Simulation summary

Within r2SCAN, cubic Sc₂Zn₅Ba₃O₁₁ in F4̄3m is found to have a quadrupole coupling size (Sc) of 4.44 MHz and a highest NQR line (Sc) of 0.952 MHz.
Pb2NbO2(SeO3)2Cl in P21 was studied in r2SCAN, where its quadrupole coupling size (Cl) equals 5.26 MHz and its highest NQR line (Cl) equals 3.01 MHz.